{"compound": "bare GaAs(110)", "system": "O atom (bonded to O, and to As of the surface) of intact adsorbed O2, coverage 0.74 per nm²", "method": "r2SCAN+rVV10", "remark": "a bond of the surface opens", "bond length O-O [Å]": 1.50, "bond length O-As (to the surface) [Å]": 1.87, "height above the adsorbate-free surface's top heavy atom [Å]": 0.3}
{"compound": "hydroxylated anatase TiO2(001), with 4.7 terminal OH per nm²", "system": "surface O atom (bonded to O and 2 Ti; 1.3 Å below the adsorbate-free surface's top heavy atom) beside reacted F2 (split into 2 × F (on Ti)), coverage 0.78 per nm²", "method": "r2SCAN+rVV10", "remark": "the real surface's full reconstruction is left out; other products may be lower", "bond length O-O [Å]": 1.45, "shortest bond length O-Ti [Å]": 1.94, "longest bond length O-Ti [Å]": 2.00}
{"compound": "beta-Ga2O3", "space_group": "C2/m, monoclinic", "system": "native oxygen interstitial paired with aluminum on the gallium site, charge state 0, 6-fold coordinated Ga site and 3-fold coordinated O site, C1 symmetry", "method": "PBEsol at r2SCAN's lattice", "bond length O-O (at the defect, 80-site cell, one k-point) [Å]": 1.451, "mean distance from Al to 4 O neighbours (for the defect's Al, 80-site cell, one k-point) [Å]": 1.884}